Simulation summary

Compound  Method  Remark  Zr-Br bond length in the transition state (breaking bond) [angstrom]  Br-Al bond length in the transition state (forming bond) [angstrom]  Magnitude of the TS imaginary frequency with the slab atoms held fixed [1/cm]  net Bader charge of the adsorbate at the transition state [e]  E_ZPE(TS) − E_ZPE(IS) [eV]
elementary reaction ZrBr4(ads) + AlI2(ads) → AlBrI2(ads) + ZrBr3(ads) on the Al-terminated (110) surface of ZrAl3 (D0_23)  rev-vdW-DF2  further bonds break past the saddle  3.49  2.56  34  -1.90  -0.01